DFT results

## gas-phase dissociation Te2 → Te + Te, parent molecule: ditellurium
PBE0-D3(BJ)//ωB97X-D3(BJ) results
remark: not checked against measurements
0 K bond dissociation energy: 2.57 eV

## amorphous SiO2 with 4.1 Si-CH3 groups/nm², surface Si atom (bonded to 3 O, and to C of the adsorbate; 1.9 Å below the adsorbate-free surface's top heavy atom) beside reacted 3-hexyne (turned into C7H13 (with CH3 from the slab, on Si)), coverage 0.69 per nm²
HSE06 ΔSCF on r2SCAN+rVV10 geometries results
remark: its lab check passed, but had no case like this; one small patch, and a learned potential made the glass; other products may be lower
Si 2p3/2 XPS peak position on a binding-energy scale zeroed at the adsorbate-free surface's vacuum level and calibrated with one measured line: 107.25 eV
ΔE_B(Si 2p3/2) relative to the substrate line: -0.85 eV

## a-Si3N4 slab terminated by NH2 (4.3 nm⁻²) and NH (4.3 nm⁻²), reaction Mo(cht)(CO)3 → Mo(cht)(CO)2* + CO (Mo(cht)(CO)3 = tricarbonyl(cycloheptatriene)molybdenum) at a full inhibitor layer of acetylacetone (enol) (bound by Hacac + NH2* → C5H7O2* + NH3; 3.4 per nm²), less one molecule per cell,, 1.16 nm² cell
rev-vdW-DF2//r2SCAN+rVV10 results
remark: not checked against measurements; its edge-sharing tetrahedra may be unusually reactive; one patch of a glass that a learned potential made; the separated products may be too high; the slab has a lower form
ΔE_rxn (separated reactants → separated products): 1.98 eV

## one Cd atom on free-standing graphene with a hexavacancy (one ring removed)
r2SCAN+rVV10 results
remark: not checked against measurements; the atom falls into the opening, which then holds it; leaving the opening costs more
penetration barrier through the sheet from the landing site: 0.00 eV

## bare Co(0001) surface, reaction MoCl5 → MoCl4* + Cl*, 0.84 nm² cell, gas at 10 Pa
transition-state theory on optB88-vdW//r2SCAN+rVV10 results
remark: r2SCAN+rVV10 missed its lab check on sticking probabilities; an upper limit; its electronic state is in doubt; no saddle was found; the adsorbed molecule has a nearly broken bond
log₁₀ of the net reaction rate per surface site (s⁻¹) at 150 °C, side reactions ignored: 4.2
log₁₀ of the net reaction rate per surface site (s⁻¹) at 250 °C, side reactions ignored: 4.1
log₁₀ of the net reaction rate per surface site (s⁻¹) at 350 °C, side reactions ignored: 4.1
log₁₀ of the net reaction rate per surface site (s⁻¹) at 450 °C, side reactions ignored: 4.1

## N-on-S substitutional defect in unsupported monolayer 2H-WS2 subjected to 2% equibiaxial compression
hybrid DFT (HSE06) results
remark: a lower bound, as the guest's own compounds aren't counted; not checked against measurements
formation energy of the neutral defect under W-rich conditions, with μ_N referenced to N2 gas: 0.58 eV
formation energy of the neutral defect under S-rich conditions, with μ_N referenced to N2 gas: 1.93 eV

## cubic Y2O3 [Ia-3], Sn on Y's site, in its lowest form at each charge
DFT (r2SCAN) results
remark: not checked against measurements
lowest principal value of the defect elastic dipole, q = +1, Fermi energy at the valence-band maximum (expansion positive): -8.1 eV
intermediate principal component of the defect elastic dipole in charge state +1, Fermi energy at the valence-band maximum, positive for a defect that expands the host: -8.1 eV
elastic dipole tensor, max. principal value (q = +1, E_F at VBM, > 0 for expansion): -6.0 eV

## fragmentation of an isolated Sc(OH)2 molecule into Sc(OH)⁻ and OH upon electron attachment
r2SCAN-D4//ωB97X-D3(BJ) results
remark: not checked against measurements
thermochemical reaction threshold ΔE(0 K): 4.68 eV